Computed values

monoclinic ordered Cd0.6Zn0.4S (Cm); r²SCAN; effective mass of electrons: 0.17 m_0
rhombohedral Sn2Pb3Se2Te3 (11-20) (R3m), d_slab = 4.4 Å; HSEsol; calculated minimum vertical band gap: 1.715 eV